[LDA (VWN)] Mg3SnSTeSe2 (Cm, monoclinic) (remark: doubtful: it includes the strain energy of another functional's geometry): enthalpy of mixing ΔH_mix from the Cm end members Mg3SnSSe3 and Mg3SnSTe3 = 14.08 meV per atom